Computed values

compound & space group & theory & result \\
\hline
tetragonal Pt₄TaLa₂Ge₃ & P4̄m2 & r²SCAN & interband imaginary permittivity ε″ at 0.5 eV 45; interband imaginary permittivity ε″ at 0.75 eV 22; interband imaginary permittivity ε″ at 1 eV 17; interband imaginary permittivity ε″ at 1.25 eV 16; interband imaginary permittivity ε″ at 1.5 eV 18; interband imaginary permittivity ε″ at 2 eV 16 \\
orthorhombic Ir₃Rh₂V₃ & Immm & r²SCAN & ratio of absorption cross-section to particle volume for a small sphere suspended in water at wavelengths of 400 to 700 nm 6.6 μm²/μm³; ratio of absorption cross-section to particle volume for a small sphere suspended in water at wavelengths of 700 to 1350 nm 2.7 μm²/μm³ \\